First-principles data

Within HSE, wurtzite GaN alloyed with Mg and Ge at 16.7% and 16.7% of the cation sites, respectively (stress-free, one quasi-random Ga32Mg8Ge8N48 cell) (remark: not checked against measurements) is found to have a cell parameter a of 3.203 Å and a lattice constant c of 5.185 Å.
the reaction Ru(dmpd)2* + H* → Ru(dmpd)* + Hdmpd* on Ru(0001) precovered with 10.1 H per nm² (1.59 nm² cell, Hdmpd: 2,4-dimethyl-1,3-pentadiene, dmpd: 2,4-dimethylpentadienyl) was studied in optB88-vdW//rev-vdW-DF2 (remark: the same calculation in rev-vdW-DF2 missed its lab check on clean surfaces' barriers; the search may have missed a lower arrangement of the layer; the path may rise further; the barrier may be too low, as DFT didn't follow the whole path; a lower path may have been missed; only an estimate, as no saddle converged), where its E_a relative to separately adsorbed reactants equals 1.38 eV.
the reaction Al(Me-amd)(C2H5)2* → Al(Me-amd)(C2H5)* + C2H5* on Al-terminated RuAl(100) (Me-amd: N,N'-dimethylacetamidinate) was studied in RPBE//rev-vdW-DF2, where its energy barrier for the surface reaction from the adsorbed initial state equals 0.74 eV and its transition-state energy referenced to the vapor-phase reactant equals 0.80 eV.
cyclo[CCHCHCHCH] adsorbed on Si-terminated CoSi2(111) precovered with 16.1 Si per nm² (1.12 nm² cell) was studied in rev-vdW-DF2 (remark: this method missed its lab check on clean surfaces), where its formation energy w.r.t. CH4(g) + H2(g) equals 5.86 eV and its weakening of adsorption relative to the clean surface (positive if weaker) equals 0.22 eV.
Within rev-vdW-DF2, the elementary step Al(CH3)2Cl* + ScI3* → Al(CH3)2ClI* + ScI2* on Al/Sc-terminated Al3Sc(111) (remark: this method puts whole depositions too far uphill) is found to have a reaction energy with each species adsorbed separately of 1.04 eV.
Within HSE, Zn migration by the interstitial mechanism in diamond cubic Si in Fd-3m (path: the lowest for long-range travel, charge 0) (remark: the same calculation in r2SCAN missed its lab check) is found to have a migration volume ΔV_m = ∂E_m/∂P of 1.6 Å3, a slope of migration energy vs. tensile biaxial strain in the (001) plane of -12 meV/%, a lowest (signed) strain coefficient of the migration energy among orientations, under uniaxial tension along [110] of -63 meV/% and an upper limit over orientations of the slope of hopping barrier versus tensile strain, uniaxial loading along [110] of 52 meV/%.
An In atom (bonded to 6 O; 3.26 Å from the defect) at interstitial H (charge -1; as a hydroxyl; nearest metals Zn at 2.2 Å, In at 2.4 Å, In at 2.6 Å, Ga at 2.7 Å and Zn at 3.2 Å) in a-InGaZnO (In:Ga:Zn = 4:1:1) was studied in LAK on r²SCAN geometries (remark: such values missed their lab check, which had only other elements; a learned potential made the glass; the structure isn't a minimum in HSE06; metals trap two of the electrons, and in HSE06 such forms are almost never as stable as charge +1; includes a lasting rearrangement of the glass), where its ¹¹⁵In NMR quadrupolar coupling parameter C_Q equals 97 MHz.
An O atom (bonded to 4 Zn; 3.84 Å from the defect) at an O vacancy (charge +2; the missing O was bonded to 4 Zn; nearest metals Zn at 2.1 Å, Zn at 2.3 Å, Zn at 2.3 Å, Zn at 2.4 Å and Zn at 2.9 Å) in amorphous GaZnO_x (Ga/Zn = 1/5) was studied in r²SCAN (remark: not checked against measurements; a learned potential made the glass; without the cell's charged background, about 0.2 eV higher per unit of positive charge; with the core hole its sign may differ), where its initial-state ΔBE(O 1s) vs. the O mean in the defect-free film equals 0.17 eV and its initial-state contribution to the O 1s binding energy shift, referenced to the same atom with no defect present equals 0.15 eV.
acetylacetone (Hacac) adsorbed on the Mo(111) surface (Hacac: acetylacetone (enol)) was studied in RPBE//rev-vdW-DF2 (remark: the same calculation in rev-vdW-DF2 missed its lab check on binding energies), where its free energy of adsorption with harmonic vibrational contributions at 200 °C and 10 Pa equals 0.68 eV, its free energy of adsorption with harmonic vibrational contributions at 300 °C and 10 Pa equals 0.99 eV and its free energy of adsorption with harmonic vibrational contributions at 400 °C and 10 Pa equals 1.29 eV.
The reaction C3H9OSi* + H2 → C3H10OSi + H* at a full inhibitor layer of (dimethylamino)trimethylsilane (bound by SiMe3(NMe2) + H* → SiC3H9* + C2H7N; 2.7 per nm²) on Mo native oxide, modeled as a-MoO3 with 4.1 OH/nm² (1.46 nm² cell, gas at 10 Pa) was studied in transition-state theory on rev-vdW-DF2//r²SCAN+rVV10 (remark: r2SCAN+rVV10 missed its lab check on layers' densities and losses; a higher saddle may lie on the way; one patch of a glass that a learned potential made), where its Arrhenius E_a of the reaction from the adsorbed state at 250 °C equals 1.21 eV, its log10 of the first-order rate constant for reaction of the adsorbed species, in s⁻¹, at 250 °C equals -0.4, its log k_b (base 10, backward reaction, s⁻¹) at 250 °C equals 8.1 and its log10 of the reaction probability at 250 °C equals -15.2.
An ordered alloy with Zn substituting for 1 of 8 Ga atoms in gallium monoarsenide (GaAs) in F-43m, No. 216 (neutral Ga7ZnAs8 cell of symmetry F-43m, in shear on (111) along [11-2], other stresses relaxed) was studied in r²SCAN, where its relative change in shear-plane spacing at 21% shear strain equals -0.3 %, its relative change in shear-plane spacing at 24.5% shear strain equals -0.5 %, its relative change in shear-plane spacing at 28% shear strain equals -0.6 %, its relative change in shear-plane spacing at 31.5% shear strain equals -0.7 %, its relative change in shear-plane spacing at 35% shear strain equals -0.9 % and its relative change in shear-plane spacing at 38.5% shear strain equals -1.2 %.
Within DD-PBE0 on HSE06 geometries, interstitial O in bixbyite diindium trioxide (charge -1, spin 1/2, about C1 symmetry, nucleus: In with 7 O at 2.14 to 2.38 Å, 2.38 Å from the atom with the most spin) (remark: this charge is never the stable one; the isotropic part lacks core polarization) is found to have an A_iso(¹¹⁵In) of -154 MHz and a b(¹¹⁵In) (A∥ = a + 2b) of 4.49 MHz.